First-principles data

TlRb2NaF6 (No. 148), -2.25% biaxial strain parallel to (0001), zero out-of-plane strain
functional: LDA
energy relative to the unstrained cell: 6.107 meV/atom
mean in-plane stress, positive in tension: -2.899 GPa

HfCaO3 (No. 148)
functional: r²SCAN
remark: without LO-TO splitting
highest zone-center phonon: 666 cm⁻¹

ZnRhRuZr (No. 47)
functional: r²SCAN
electron-phonon coupling constant λ: 0.369
electrons' mean free path at 300 K: 8.648 nm

CdZnS2 (I-42d)
functional: r²SCAN+D3(BJ)
static dielectric constant: 8.8

Sc2CF2 (No. 166)
functional: vdW-DF2
electron effective mass: 0.74 electron masses

Mg2Hg2Se3Te (P3m1), +2% biaxial strain in the (0001) plane, other dimensions held
functional: r²SCAN+D4
theoretical band gap: 0.35 eV

FeYSi2 (No. 12)
functional: HSE
density of states within about 0.4 eV of the Fermi level: 0.521 states/eV per atom
highest zone-centre vibration of the computed cell: 415.9 cm⁻¹

AlGa3NAs3 (No. 38)
functional: HSE
volume: 19.7 Å³ per atom

WZnSr2O6 (No. 87)
functional: HISS+SOC
theoretical band gap: 5.38 eV

ZnCu2Cl4 (No. 121)
functional: HISS+SOC
bulk modulus: 21 GPa

Hf2Ti2As (P-3m1)
functional: LAK
volume: 20.5 Å³ per atom

W3Si2 (P4/mbm)
functional: LDA
theoretical band gap: 0.00 eV

Cd3SnTe4 (No. 121)
functional: AM05
remark: doubtful: it includes the strain energy of another functional's geometry
formation energy: -0.28 eV per atom

Cd3MgS4 (No. 156), uniaxial [0001] strain of +1.5%
functional: r²SCAN
mean transverse strain: -0.480 %

In3AlN3P (Cm)
functional: PET-OMat-S (machine-learned potential)
volume: 16.7 Å³ per atom

GaAgSc (No. 187), uniaxial [1-100] strain of +1.5%
functional: mBEEF
density of states within about 0.2 eV of the Fermi level: 0.673 states/eV per atom
mean Fermi velocity: 4.536 10⁵ m/s
energy relative to the unstrained cell: 2.638 meV/atom
uniaxial stress, positive in tension: 2.510 GPa